First-principles data

Compound, Case, Functional, Closest-contact distance between adsorbate H and surface Cl atoms not bonded to each other [angstrom], Largest change in Br-H bond length on adsorption [angstrom]
"HBr adsorbed on Si(111), with one Cl on each top Si atom", "coverage 0.87 per nm², intact", r2SCAN+rVV10, 2.82, 0.003